Within HSE, a neutral O vacancy (V_O) (site 1 of 2) in Sc2PbZrO6 [R3, #146] (30-atom cell) is found to have a mean radial shift ⟨Δr⟩ of the defect's first neighbours (negative if inward) of 0.145 angstrom and a largest displacement of a host atom of 0.391 angstrom.
The (100) face of Ir3Pt [I4/mmm, #139] (5.8 Å film) was studied in PET-MAD-S 1.6 (machine-learned potential), where its surface energy per unit area equals 2.67 J/m^2.
A15 V3Al was studied in OFR2, where its density of states within about 0.4 eV of the Fermi energy equals 1.378 states/eV per atom, its electron spin polarization in an energy window around E_F equals -7.13 % and its maximum site-projected spin moment equals 0.368 Bohr magnetons.
The (100) face of Ni3Ge [I4/mmm, #139] (7.2 Å film) was studied in LDA, where its computed bandgap equals 0.00 eV.
The (100) face of KNa2CrO4 [I-42m, #121] (5.7 Å film) was studied in r²SCAN, where its surface energy per unit area equals 0.48 J/m^2.
Within r²SCAN, the (100) surface of Gd2S3-type Sc2O3 [Pnma] (11.2 Å film) is found to have a surface energy per unit area of 0.80 J/m^2.
Within r²SCAN, Ta4GaSe4S4 [F-43m, #216] is found to have an average volume per atom of 21.1 Å3/atom.
Within GGA-PBEsol, the (110) face of TiNbC2 [P4/mmm, #123] (4.4 Å film) is found to have a density of states within about 0.2 eV of the Fermi energy of 0.381 states/eV per atom.
The (001) surface of Au5Zn2 [C2/c] (3.7 Å film) was studied in GGA-PBEsol, where its surface energy per unit area equals 1.10 J/m^2.
Within GGA-PBEsol, BaSrPt [P3m1, #156] is found to have an elastic tensor component C33 of 21.36 GPa, an elastic tensor component C44 of 4.32 GPa, a Poisson's ratio (Hill) of 0.313, a longitudinal wave velocity of the polycrystalline aggregate of 2.159 km/s, a shear sound speed (polycrystalline) of 1.126 km/s and a Debye temperature derived from elastic moduli of 109.6 K.
Within LDA, Ti2NbMoC4 [R-3m, #166] (remark: doubtful: it includes the strain energy of another functional's geometry) is found to have a formation energy per atom of -0.70 eV/atom.
A substitutional Sn impurity at the Nb site (Sn_Nb) (site 2 of 4) in Nb6WIr [Amm2, #38] (4.17% Sn) was studied in v2-sregTM, where its density of states within about 0.4 eV of the Fermi energy equals 0.688 states/eV per atom.
The (001) face of IrGe4 [Ccce, #68] (8.5 Å film) was studied in r²SCAN, where its average nearest-neighbor distance ⟨d_NN⟩ equals 2.446 angstrom, its film thickness measured between the outermost atomic centers equals 7.312 angstrom and its min. internuclear distance equals 2.372 angstrom.
The (100) face of Pt5Ag6 [C2/m, #12] (9.1 Å film) was studied in HSE12, where its density of states within about 0.2 eV of the Fermi energy equals 0.327 states/eV per atom.
A neutral Sn-on-Sr antisite in SrSnSeTe [Pmm2] (32-atom cell, from the pure elements) was studied in r²SCAN, where its ΔE_f equals 3.88 eV.
Within HSE, a substitutional Cl impurity at the Te site (Cl_Te) (next to 6 Sb) in GeSb2Te4 (GST-124) [R3m, #160] (1 in 28) (remark: doubtful: it includes the strain energy of another functional's geometry) is found to have an energy of substitution of -0.15 eV.